First-principles data

Task: estimate the HSE06+D3 result for a thallium-for-indium substitution (Tl_In) (site 1 of 4) in trigonal ordered In0.5Ga0.5Te (space group P3m1, #156) (25% Tl substitution).
Answer: a 4.200 Å, average distance from the impurity site to the 4 nearest atoms 2.796 Å and ΔV/V (per-atom volumes) 0.249 %

Task: estimate the DFT-r2SCAN result for an iodine-for-selenium substitution (I_Se) (site 3 of 4) in monoclinic Cd2ZnSSe2 (space group Pm, #6) (1-in-8 replacement).
Answer: a 7.368 Å, cell parameter along the b axis 4.162 Å, unit cell dimension c 10.29 Å, average distance from the impurity site to the 4 nearest atoms 2.961 Å and ΔV/V (per-atom volumes) 3.548 %

Q: What does DFT-r2SCAN give for the orthorhombic Pb3Sn2SeTe4 (100) surface (space group Imm2, #44) (8.9 Å thick film)?
A: The calculated Eg (direct) is 0.745 eV.

Task: estimate the DFT-r2SCAN result for a copper-for-magnesium substitution (Cu_Mg) in tetragonal Mg2PdZn5 (space group I4/mmm, #139) (1-in-8 replacement) (remark: doubtful: the k-mesh, or the interpolation on it, may be too coarse).
Answer: electronic DOS in a window of about ±0.4 eV centered on the Fermi energy 0.258 states/eV per atom

Q: What does r2SCAN+rVV10 give for LaNiCuSi2 (space group P4/nmm)?
A: The heat of formation is -0.71 eV per atom.

Q: What does PET-OMAD-S (machine-learned potential) give for the (001) surface of GaAl4N5 (space group Immm) (7.2 Å film)?
A: The γ_surf is 3.32 J/m^2.

Task: estimate the DFT-r2SCAN result for triclinic Ba8Sr2Ca (space group P-1, #2).
Answer: electronic DOS in a window of about ±0.4 eV centered on the Fermi energy 1.450 states/eV per atom

Task: estimate the MACE-MPA-0 (machine-learned potential) result for the monoclinic Ca2Ir2GaAl (001) surface (space group C2/c, #15) (6.2 Å thick film).
Answer: γ_surf 0.99 J/m^2